First-principles data

At the r2SCAN level, CuO (P42/mmc) (on the lattice of AgO) shows a computed band gap of 0.0 eV.